PbFCl-type barium hydride chloride (100) surface, t_film = 8.8 Å by HSE06 => ionization energy 5.73 eV
In2PAs (11-20) surface (space group #160), t_film = 4.2 Å by r2SCAN => ionization energy 5.44 eV
GeSiO4 (110) surface (space group #20), t_film = 5.1 Å by LDA => ionization energy 8.82 eV
In6Se5S (space group Cm), sheet, 2 layers by RPBE (remark: doubtful) => ionization energy 5.68 eV
zinc-blende indium monoantimonide (110) surface (space group #216), t_film = 4.7 Å by PBE => ionization energy 4.80 eV; vs experiment: ionisation energy 4.77 eV (single crystal, (110) face, photoelectric threshold)
Al3GaP3As (11-20) surface (space group #160), t_film = 9.7 Å by LDA => ionization energy 5.66 eV
Mo4SeS5Te2, two-dimensional structure by r2SCAN (remark: doubtful) => ionization energy 5.65 eV
CoC2N2S2 (space group C2/m), sheet, 1 layer by HSEsol => ionization energy 5.82 eV
Ga2SeS (space group R3m), sheet, 2 layers by LDA (remark: doubtful) => ionization energy 5.42 eV
AlGaInAs3 (11-20) surface (space group #156), t_film = 6.2 Å by PBEsol => ionization energy 5.13 eV
strontium lanthanum gallate (100) surface (space group #107), t_film = 7.7 Å by LAK => ionization energy 4.83 eV
SnGeS3 (space group #14), two-dimensional structure, 2-layer stack by PBEsol => ionization energy 5.44 eV